Calculated properties

At the r2SCAN+rVV10 level, tetragonal Cs₂NaTaTe₄ in I4̄, #82 shows an energy of formation of -0.88 eV per atom.
At the r2SCAN+U level, CrTh(PO4)2 in P-1 shows an energy of formation of -2.89 eV per atom.